1. hexagonal C2NbTi (space group P-6m2): DFT-r2SCAN average volume per atom 12.6 Å3/atom
2. orthorhombic Cd4SSe3 (space group Pmn21), at 6 GPa: DFT-r2SCAN average volume per atom 25.5 Å3/atom